At the PBEsol level, Pb2 S6 Sn3 Zn1 (C2/m) (on the lattice of Pb2CdSn3S6) (remark: doubtful: the gap is so narrow that the bands may be inverted) shows a hole effective mass m_h* harmonically averaged over directions of 0.291 m₀.

According to SOGGA, zinc metavanadate (C2) (remark: doubtful: it includes the strain energy of another functional's geometry) has an enthalpy of formation of -2.1 eV/atom.

According to SCAN, ordered HgSe0.5S0.25Te0.25 (I-42m) has a calculated E_gap of 0.0 eV.

According to r²SCAN, LuLa3O (Pm-3m) has a bulk modulus B_0 of 55 GPa.

According to r2SCAN+D3(BJ), Pt2 S7 Se3 Zr3 (P3m1) has a calculated smallest valence-to-conduction band gap at the same k-point of 0.838 eV.

At the r²SCAN level, Co8 Nb1 Ta2 W1 (P-4m2) shows a refractive index at 589 nm of 2.647 and a refractive index at 193 nm of 1.330.

At the PET-OMat-S (machine-learned potential) level, MnNbGaC (P-6m2) shows a wavenumber of the lowest-lying optical phonon at the Brillouin zone centre (negative if imaginary) of 84.69 1/cm.

At the HSE06 level, Co1 Ge3 Pd3 Zr2 (Amm2) shows an atomic volume of 16 Å³ per atom.

At the r²SCAN level, AlBNP (P3m1) shows an enthalpy of formation of -0.6 eV/atom.

At the r²SCAN level, TaV3Ir2Co4 (Cmmm) shows a mass density of 12.66 g cm⁻³, a mean nearest-neighbour distance of 2.366 Å, a lattice parameter a of 9.188 Å, a lattice parameter b of 9.353 Å and a lattice parameter c of 5.824 Å.

According to MACE-MPA-0 (machine-learned potential), Fe1 Mn8 Ni1 Ti10 (I4/mmm) has an atomic volume of 13 Å³ per atom.

According to r²SCAN, ordered AgCd0.5Zn1.5GaS4 (P1) (+1.5% uniaxial strain along [010]) has a lattice parameter a of 6.401 Å, a lattice parameter b of 6.781 Å, a lattice parameter c of 7.862 Å, a mass density of 4.478 g cm⁻³, a mean nearest-neighbour distance of 2.339 Å and a shortest bond length from Cd to its first coordination sphere of 2.519 Å.

At the WC level, Cd1 In1 Pd1 Pt1 (Pmmm) (remark: doubtful) shows a mean Fermi velocity ⟨v_F⟩ of 7.616 10⁵ m/s.

According to r2SCAN+rVV10, Mo2 Re1 Se4 Te2 (P3m1) has an atomic volume of 23 Å³ per atom.

At the r²SCAN level, Ge1 Mg2 Se4 (Fd-3m) (+1.5% biaxial strain in the (001) plane, other dimensions held) shows a mean nearest-neighbour distance of 2.510 Å, a shortest bond length from Mg to its first coordination sphere of 2.703 Å and a longest center-to-vertex distance in the Mg coordination polyhedron of 2.724 Å.

At the MACE-MPA-0 (machine-learned potential) level, Au2 Co2 O6 Te1 (C2/m) shows an atomic volume of 15 Å³ per atom.